Computed values

| Compound | Space group | System | Functional | Result | observed |
|---|---|---|---|---|---|
| Sb2Te3 | Immm | at 2 GPa | PBE+D3(BJ) | mass density 7.040 g/cm³; mean nearest-neighbor separation 3.044 Å; minimum Sb–neighbor distance d_min 3.006 Å | Sb2Te3 (trigonal, R-3m) at ambient pressure: density 6.47 g/cm³ |
| Hf2S | P63/mmc, no. 194 | at 8 GPa | PET-MAD-S 1.6 (machine-learned potential) | V/N 18.1 Å^3/atom | - |